gaseous SiHEt2⁻ (singlet, anion of: diethylhydridosilicon) was studied in ωB97X-D3(BJ), where its zero-point energy equals 3.739 eV.

Within HSE06 + transition-state theory with a kT/h prefactor, an O dangling bond (backed by one Si) near the interface of SiO2 on Si0.75Ge0.25(001) strained to Si (5.3 Å into the amorphous SiO2 from interface 1, total charge 0, reaction: O-H + H′2 → O-H′ + HH′) (remark: one path at one site in one model; the products have a lower arrangement; this method missed its lab check) is found to have a log10 of the zero-point-corrected reverse rate per second (at 125 °C) of -23.2 and a log10 of the zero-point-corrected reverse rate per second (at 400 °C) of -8.2.

LiSr2Ge3 [Fddd] (r2SCAN structure, axes a < b < c) was studied in LAK (remark: its Fermi surface is small, so slight doping could change this greatly), where its mean Fermi velocity equals 2.29 ×10⁵ m/s.

An O atom (bonded to 4 Ga; 2.32 Å from the defect) at interstitial H (charge -1; as a hydroxyl; nearest metals Ga at 2.4 Å, Ga at 2.4 Å, Ga at 2.4 Å, Ga at 2.5 Å and Ga at 2.8 Å) in amorphous oxide with a metal composition of In:Ga:Zn = 1:4:1 was studied in LAK on r²SCAN geometries (remark: such values missed their lab check; a learned potential made the glass; it may ionize in a larger cell; metals trap two of the electrons, and in HSE06 such forms are almost never as stable as charge +1), where its quadrupole coupling C_Q of ¹⁷O equals 3.56 MHz.

dissociation of H from adsorbed SiHOC(CH3)(CHC(CH3)(O)), leaving SiOC(CH3)(CHC(CH3)(O))* with H* also adsorbed, at Rh(211) was studied in rev-vdW-DF2, where its Si-H distance in the transition state (breaking bond) equals 2.01 Å, its magnitude of the transition state's imaginary frequency (rigid slab) equals 67 cm-1, its net Bader charge on the adsorbate in the transition state equals 0.41 e and its zero-point correction to the forward barrier equals -0.01 eV.

Within scalar-relativistic LDA, an isolated neutral Na–Cd atom pair (lowest electronic state found, head-on collision, by centre-of-mass energy) (remark: not checked against measurements) is found to have a distance of closest approach (at 1000 eV) of 0.505 Å and a distance of closest approach (at 3000 eV) of 0.3348 Å.

TiCl4 on a single free h-BN sheet (coverage 0.74 per nm², intact) was studied in RPA+rSE@PBEsol//r²SCAN+rVV10 (remark: not checked against measurements), where its adsorption energy (negative if bound) equals -0.40 eV.

Within PBEsol on rescaled r²SCAN geometries, an unsupported (110) film with a thickness of 2.34 nm, made of Ta [Im-3m] (10 atomic layers) (remark: not checked against measurements) is found to have an excess energy over the bulk crystal (0 K) of 0.247 eV/atom and an excess energy per nominal surface area (0 K) of 2.59 J/m².

Hg incorporated on the Ga sublattice (Hg_Ga) in InGaZnO4 [P2/m] (Ga and Zn ordered in rows, charge -1) was studied in r2SCAN meta-GGA, where its Bader charge of Zn (mean over 3 atoms 3.4 Å from the defect's centre) equals 1.32 e, its Bader charge of Ga (mean over 2 atoms 3.4 Å from the defect's centre) equals 1.91 e, its Bader charge of In (one atom 3.7 Å from the defect's centre) equals 1.94 e and its Bader charge of O (mean over 3 atoms 4.1 Å from the defect's centre) equals -1.31 e.

Within HSE06 on r²SCAN+rVV10 geometries, polar orthorhombic (Pca21) HfO2 with Gd on 3.12% of the cation sites and Nb on 3.12% of the cation sites (stress-free, one quasi-random Hf30GdNbO64 cell, uniform polarization reversal with oxygen crossing the cation planes, through Pbcm) (remark: 4f levels left out) is found to have a theoretical band gap (at the transition state) of 4.80 eV.

Within ωB97M-V//ωB97X-D3(BJ), gaseous NiCl2(py)⁺ (doublet, cation of: dichloro(pyridine)nickel) (remark: a ground state's spin is unsure; spin-contaminated) is found to have an electronic energy of the quartet relative to the doublet of 0.01 eV.

the reaction MoCp(CO)2(NO)* → Mo(cyclo[CCHCHCHCH])(CO)2(NO)* + H* on Mo(110) precovered with 11.4 H per nm² (1.75 nm² cell) was studied in RPBE//rev-vdW-DF2 (remark: an adsorbed state may be short-lived; the barrier may be too high, as the path starts above the reactants' lowest state), where its activation barrier from the adsorbed reactant equals 1.94 eV.